Computed values

## IrGe (space group P213, #198)
PET-MAD-S 1.6 (machine-learned potential) results
G_Hill: 59.24 GPa
VRH Young's modulus: 160.8 GPa
C11: 259.6 GPa
C12: 152.5 GPa
C44: 63.37 GPa
ν_VRH: 0.358

## Zr6AuSn (space group Pm-3)
optB88-vdW results
calculated bandgap: 0.00 eV

## ScZrRuCo (space group P4mm)
PBEsol results
formation energy: -0.50 eV atom⁻¹

## AgCuIn (space group I4mm, #107)
PBEsol results
remark: without LO-TO splitting
highest phonon wavenumber at q = 0 (without LO–TO splitting): 164 cm⁻¹

## Ta3Cu2 (space group I4/mmm, #139)
PBEsol results
softest optical mode frequency at q = 0 (negative if unstable): 98.48 cm⁻¹
phonon-induced electrical resistivity parallel to the basal plane at room temperature: 17.05 μΩ-cm
ρph(300 K) along c: 40.50 μΩ-cm
dimensionless electron–phonon coupling λel-ph: 0.447
electronic mean free path at room temperature: 5.752 nm

## ScTi2B4 (space group Immm, #71)
BEEF-vdW results
formation energy: -0.81 eV atom⁻¹

## ZrPdAl2 (space group Cmcm, #63)
AM05 results
formation energy: -0.73 eV atom⁻¹

## InGaAl2Sb4 (space group P3m1, #156)
r²SCAN results
remark: doubtful: the gap is so narrow that the bands may be inverted
harmonic average of the effective mass of holes over crystal directions: 0.122 m_0

## ZrAlC2 (space group P4/mmm, #123)
PET-OMAD-S (machine-learned potential) results
formation energy: -0.02 eV atom⁻¹

## MgZn3STe3 (space group Pmm2, #25)
SevenNet-0 (machine-learned potential) results
G_Hill: 14.45 GPa
VRH Young's modulus: 38.99 GPa
maximum zone-centre vibrational frequency of the computational cell: 277.7 cm⁻¹
mixing energy relative to Mg4STe3 and Zn4STe3 in the Pmm2 structure: -21.62 meV/atom
ν_VRH: 0.350
isotropic aggregate VP: 3.638 km/s

## PbWF6 (space group Fm-3m, #225)
MS-PBEl results
formation energy: -2.05 eV atom⁻¹

## AgAlSiS4 (space group I-4, #82)
PBEsol results
bulk modulus: 43 GPa

## Ga2AlBAs4 (space group P3m1)
TPSSh results
calculated bandgap: 0.53 eV

## Ge2SeS (space group Pmc21, #26)
HSE06 results
remark: doubtful: it includes the strain energy of another functional's geometry
mixing energy relative to GeSe and GeS in the Pnma structure: 6.333 meV/atom

## HgZnSeTe (space group P3m1, #156)
r²SCAN results
softest optical mode frequency at q = 0 (negative if unstable): 13.45 cm⁻¹

## CsRbGa2O4 (space group I-4, #82)
r²SCAN results
a-axis lattice constant: 5.844 angstrom
unit-cell parameter c: 7.995 angstrom
theoretical density: 5.131 g/cm3
mean nearest-neighbour distance: 2.129 angstrom
mean Ga–neighbor distance (4 nearest neighbors): 1.847 angstrom